Simulation summary

β-Si3N4(0001) with 6.0 OH and 6.0 NH per nm², carrying the product of O-H* + Ru(EtCp)(NC4H4) → O-Ru(EtCp)* + pyrrole, H2 adsorbed, 1.50 nm² periodic slab model
functional: rev-vdW-DF2//r²SCAN+rVV10
remark: not checked against measurements; the slab has a lower form
molecular adsorption energy (negative if bound): -0.53 eV

amorphous HfO₂ surface with an OH density of 6.7 nm⁻², tetraisopropoxohafnium adsorbed on a full inhibitor layer of bis(dimethylamino)dimethylsilane (bound by SiMe2(NMe2)2 + H* → SiC4H12N* + C2H7N; 1.7 per nm²), less one molecule per cell,, 1.19 nm² periodic slab model
functional: ωB97M-V//r²SCAN+rVV10
remark: not checked against measurements; crowded by its periodic images; includes a rearrangement of the surface; one patch of a glass that a learned potential made
molecular adsorption energy (negative if bound): -1.90 eV

clean Cu(111), (1-ethyl-1,4-cyclohexadiene)(ethylbenzene)ruthenium adsorbed on a full inhibitor layer of aniline (bound by aniline → C6H6N* + ½ H2; 5.4 per nm²), less one molecule per cell,, 1.48 nm² periodic slab model
functional: optB88-vdW//r²SCAN+rVV10
remark: not checked against measurements
molecular adsorption energy (negative if bound): -0.91 eV

clean W(110), H2O adsorbed on a full inhibitor layer of (dimethylamino)dimethyl(octyl)silane (bound by SiMe2(nOct)(NMe2) → SiC11H26N* + CH3*; 1.3 per nm²), 1.48 nm² periodic slab model
functional: rev-vdW-DF2//r²SCAN+rVV10
remark: r2SCAN+rVV10 missed its lab check on layers' densities and losses
molecular adsorption energy (negative if bound): -0.20 eV

amorphous Ta₂O₅ surface with an OH density of 4.7 nm⁻², MoCl5 adsorbed on a full inhibitor layer of butanethiol (bound by BuSH + OH* → C4H9S* + H2O; 3.1 per nm²), less one molecule per cell,, 1.27 nm² periodic slab model
functional: optB88-vdW//r²SCAN+rVV10
remark: not checked against measurements; one patch of a glass that a learned potential made; the slab has a lower form
molecular adsorption energy (negative if bound): -1.61 eV

wurtzite CoO(0001) with 5.7 bridging OH per nm² (a model of native cobalt oxide), dicarbonyl(cyclopentadienyl)(ethyl)ruthenium adsorbed, 1.40 nm² periodic slab model
functional: HSE06-D3(BJ)//r²SCAN+rVV10
remark: not checked against measurements
molecular adsorption energy (negative if bound): -0.83 eV

clean Ru(0001), tricarbonyl(trimethylenemethane)ruthenium adsorbed on a full inhibitor layer of (tert-butyl)(dimethylamino)dimethylsilane (bound by SiMe2(tBu)(NMe2) → SiC8H20N* + ½ H2; 1.9 per nm²), less one molecule per cell,, 1.57 nm² periodic slab model
functional: rev-vdW-DF2//r²SCAN+rVV10
remark: not checked against measurements
molecular adsorption energy (negative if bound): -2.72 eV

silicon (100)-(2×1) surface in which every dimer carries one NH₂ group and one hydrogen atom (NH₂ always on the same side of the row), bis(cyclopentadienyl)ruthenium adsorbed, 1.18 nm² periodic slab model
functional: HSE06-D3(BJ)//r²SCAN+rVV10
remark: not checked against measurements
molecular adsorption energy (negative if bound): -0.72 eV

H-covered Co(0001) (1 ML, fcc sites), MoO2Cl2 adsorbed, 0.84 nm² periodic slab model
functional: RPBE//r²SCAN+rVV10
remark: not checked against measurements
molecular adsorption energy (negative if bound): 0.26 eV

clean Mo(110), Mo(CO)6 adsorbed on a full inhibitor layer of hexanethiol (bound by HexSH → C6H13S* + ½ H2; 5.9 per nm²), less one molecule per cell,, 1.54 nm² periodic slab model
functional: rev-vdW-DF2//r²SCAN+rVV10
remark: not checked against measurements; the reference layer relaxed to a lower form
molecular adsorption energy (negative if bound): -0.22 eV

clean (110) surface of NiAl, methoxo(methyl)bis(methylcyclopentadienyl)hafnium adsorbed, 0.92 nm² periodic slab model
functional: optB88-vdW//r²SCAN+rVV10
remark: not checked against measurements
molecular adsorption energy (negative if bound): -1.28 eV

amorphous Al₂O₃ surface with an OH density of 7.2 nm⁻², MoCl5 adsorbed on a full inhibitor layer of benzoic acid (bound by PhCOOH + OH* → C7H5O2* + H2O; 4.5 per nm²), 1.11 nm² periodic slab model
functional: optB88-vdW//r²SCAN+rVV10
remark: not checked against measurements; one patch of a glass that a learned potential made; the slab has a lower form
molecular adsorption energy (negative if bound): -0.69 eV

AlN(0001), with NH2 on three in four of the top Al atoms and NH3 on the rest, carrying the product of N-H* + Ru(dmpd)2 → N-Ru(dmpd)* + Hdmpd, H2 adsorbed, 1.00 nm² cell
functional: HSE06-D3(BJ)//r²SCAN+rVV10
remark: not checked against measurements; the polar slab has an unscreened field; the precursor's own reaction is doubtful; the reference surface relaxed to a lower form
molecular adsorption energy (negative if bound): -0.08 eV

clean (100) surface of TiN, bis(acetylacetonato)dicarbonylruthenium adsorbed on a full inhibitor layer of butanethiol (bound by BuSH → C4H9S* + ½ H2; 5.6 per nm²), less one molecule per cell,, 1.78 nm² periodic slab model
functional: r²SCAN+rVV10
remark: not checked against measurements; its electronic state is in doubt; the reference layer relaxed to a lower form
molecular adsorption energy (negative if bound): -0.59 eV

Si0.5Ge0.5(100)-(2×1), with one H on each dimer atom, bis(cyclopentadienyl)ruthenium adsorbed, 1.22 nm² cell
functional: r²SCAN+rVV10
remark: not checked against measurements; one random arrangement of the alloy
molecular adsorption energy (negative if bound): -0.58 eV

clean Pt(111), H2O adsorbed on a full inhibitor layer of trimethoxy(propyl)silane (bound by Si(nPr)(OMe)3 → SiC6H15O3* + ½ H2; 1.8 per nm²), 1.67 nm² periodic slab model
functional: rev-vdW-DF2//r²SCAN+rVV10
remark: r2SCAN+rVV10 missed its lab check on layers' densities and losses
molecular adsorption energy (negative if bound): -0.47 eV

hydroxylated α-cristobalite SiO₂(101) (4.9 single silanols/nm²), (1-ethyl-1,4-cyclohexadiene)(ethylbenzene)ruthenium adsorbed, 1.63 nm² periodic slab model
functional: optB88-vdW//r²SCAN+rVV10
remark: not checked against measurements
molecular adsorption energy (negative if bound): -1.16 eV

amorphous MoO3 with 4.1 OH per nm² (a model of molybdenum's native oxide), MoCl5 adsorbed on a full inhibitor layer of bis(dimethylamino)dimethylsilane (bound by SiMe2(NMe2)2 + H* → SiC4H12N* + C2H7N; 2.0 per nm²), less one molecule per cell,, 1.46 nm² cell
functional: optB88-vdW//r²SCAN+rVV10
remark: not checked against measurements; it binds more strongly between the inhibitors; one patch of a glass that a learned potential made
molecular adsorption energy (negative if bound): -1.51 eV

clean C54-TiSi₂(001) surface, methoxo(methyl)bis(methylcyclopentadienyl)hafnium adsorbed, 1.57 nm² periodic slab model
functional: RPBE//r²SCAN+rVV10
remark: not checked against measurements; a lower, reacted state exists; the slab has a lower form
molecular adsorption energy (negative if bound): 0.63 eV

amorphous WO3 with 4.1 OH per nm² (a model of tungsten's native oxide), carrying the product of O-H* + Ru(acac)3 → O-Ru(acac)2* + Hacac, H2 adsorbed, 1.46 nm² periodic slab model
functional: optB88-vdW//r²SCAN+rVV10
remark: not checked against measurements; one patch of a glass that a learned potential made; the precursor's own reaction is doubtful
molecular adsorption energy (negative if bound): -0.12 eV

NH₂/OH/NH-terminated amorphous Si₂N₂O (1.7, 3.4 and 3.4 groups/nm², respectively), tricarbonyl(2,3-dimethylbutadiene)ruthenium adsorbed, 1.18 nm² periodic slab model
functional: r²SCAN+rVV10
remark: not checked against measurements; one patch of a glass that a learned potential made; the slab has a lower form
molecular adsorption energy (negative if bound): -0.84 eV